{"formula": "TiW2O8", "sg": "C2/c, no. 15", "xc": "r2SCAN", "cell volume per atom [Å³ per atom]": 11.8}
{"formula": "BiAlTeO6", "sg": "P-31c, no. 163", "xc": "r2SCAN+rVV10", "cell volume per atom [Å³ per atom]": 12.3}
{"formula": "La6Fe9Al4As", "sg": "I4/mcm, no. 140", "xc": "r2SCAN", "cell volume per atom [Å³ per atom]": 20.3}
{"formula": "BaPd2Sn", "sg": "Pnma", "xc": "r2SCAN+rVV10", "cell volume per atom [Å³ per atom]": 23.9}
{"formula": "Mg2SnF6", "sg": "P-31m, no. 162", "xc": "r2SCAN+rVV10", "cell volume per atom [Å³ per atom]": 13.3}
{"formula": "CaLaFeWO6", "sg": "P1, no. 1", "xc": "r2SCAN+U", "cell volume per atom [Å³ per atom]": 12.5}
{"formula": "Ti3PdAl4", "sg": "P4/mmm, no. 123", "xc": "r2SCAN", "cell volume per atom [Å³ per atom]": 15.6}
{"formula": "DyAuTl2", "sg": "I4/mmm, no. 139", "xc": "r2SCAN", "cell volume per atom [Å³ per atom]": 24.1}
{"formula": "AuSn5As4", "sg": "I4/mmm, no. 139", "xc": "r2SCAN", "cell volume per atom [Å³ per atom]": 23.7}
{"formula": "AgMgGaTe3", "sg": "C2221, no. 20", "xc": "r2SCAN", "cell volume per atom [Å³ per atom]": 31.7}
{"formula": "Sr2N", "sg": "R-3m, no. 166", "xc": "rev-vdW-DF2", "cell volume per atom [Å³ per atom]": 28.9}
{"formula": "Sc2NbN3", "sg": "P-3m1, no. 164", "xc": "r2SCAN", "cell volume per atom [Å³ per atom]": 11.0}